Formula  Case  Theory  Remark  ε_vert(+1→0) − EV(Si) [eV]  Reorganization energy in the final charge state, q = +1 → 0 [eV]  ΔQ = (Σ mi ΔR_i²)^½ between charge states +1 and 0 [amu^½ Å]
missing Si atom close to the HfSiO₄/Si(001) heterointerface  4.6 Å inside the Si from Si/HfSiO₄ interface 1 (top (001) face of Si), site with 4 bonds to Si  hybrid DFT (HSE06)  one site in one model; a nearby site is lower; a lower state of another sort isn't counted; not converged with the cell's size; this method missed its lab check  0.37  0.36  6.5